4H-SiC (P6$_{3}$mc, #186), Si-Cl pair ($\mathrm{Si_{C}}$–$\mathrm{Cl_{C}}$), 4H polytype, charge +2, spin 1/2, on the hexagonal site of C and the quasi-cubic site of C, about Cs symmetry, nucleus: Si with 4 C at 1.88 to 1.92 Å and 1 Si at 2.62 Å, 2.62 Å from the atom with the most spin by PBEsol on HSE06 geometries (remark: the isotropic part lacks core polarization) => isotropic ²⁹Si hyperfine coupling a -1.35 MHz, axial ²⁹Si hyperfine coupling b (A∥ = a + 2b) -1.50 MHz
non-crystalline SiO$_{2}$ with 4.1 F atoms per square nanometre, etch step (*O)2SiF2 + Cl(g) → (*O)SiClF2 + *O• (Cl• breaking the Si-O back bond, from the Si side; once the site has reacted with 1 HF), initial bond lengths at one Si site: Si–F 1.56 and 1.57 Å, Si–O 1.60 and 1.60 Å, cell area 1.45 nm² by transition-state theory on r2SCAN+rVV10 (remark: this method missed its lab check on barriers; one patch of a glass that a learned potential made; one site of one small amorphous model; semilocal DFT tends to lower or remove radicals' barriers; the surface is metastable, as it has a lower form) => log10 of the rate constant of crossing the barrier in s⁻¹ (from the adsorbed state, 25 °C) -9.5, log10 of the rate constant of crossing the barrier in s⁻¹ (from the adsorbed state, 250 °C) -0.4, log10 of the rate constant of crossing the barrier in s⁻¹ (from the adsorbed state, 600 °C) 4.4
a-InZnO (In:Zn = 1:5), Zn atom (bonded to 4 O at 1.92 to 1.98 Å) (the lower in coupling of 2 such), pristine structure from quench run 3 by HSE06 on r2SCAN geometries (remark: such values missed their lab check; a learned potential made the glass) => quadrupole coupling C_Q of ⁶⁷Zn 11.8 MHz
diamond cubic Si (Fd-3m), Zn on Si's site next to interstitial C, net spin 1 μB at charge +1 and 0 μB at charge 0 by HISS (remark: it has rearranged away from the named sites; the same atoms are lower as another defect; this method missed its lab check) => transition level above valence band (+1/0) 0.55 eV, transition level below conduction band (+1/0) 0.87 eV